| crystal | symmetry | functional | result |
|---|---|---|---|
| AlInSSe2 | Pnma | r²SCAN+rVV10 | mass density 4.22 g/cm3; crystal binding energy relative to isolated atoms 3.86 eV per atom |
| Co4Si3 | R-3 | r2SCAN | mass density 7.24 g/cm3; energy above the convex hull of competing phases 55 meV atom⁻¹; crystal binding energy relative to isolated atoms 5.06 eV per atom; total density of states (TDOS) at EF 0.13 per eV per atom |
| Ca3Sn | Pm-3m | r2SCAN | mass density 3.18 g/cm3; crystal binding energy relative to isolated atoms 2.90 eV per atom; total density of states (TDOS) at EF 0.086 per eV per atom |
| Hf2NiO5 | P-1 | r²SCAN+U | mass density 9.36 g/cm3; energy above the convex hull of competing phases 50 meV atom⁻¹ |